DFT (r2SCAN) gives the O interstitial at the 48.9° asymmetric Σ51 (1 -4 0)/(-10 -2 7) grain boundary in bcc Mo (site 3 of 121, sorted from most to least stable with an ML potential, 0.81 solute atoms nm⁻²) (remark: not checked against measurements; the solute changed the boundary's structure) a segregation energy vs. lowest-energy bulk site in Mo (E_seg < 0: bound) of -2.77 eV.